DFT results

Within BEEF-vdW, a neutral In-on-Au antisite (site 2 of 3) in Au5In [P2/m] (36-atom cell, Au-rich) (remark: doubtful: it includes the strain energy of another functional's geometry) is found to have a defect formation enthalpy ΔHf of 0.28 eV.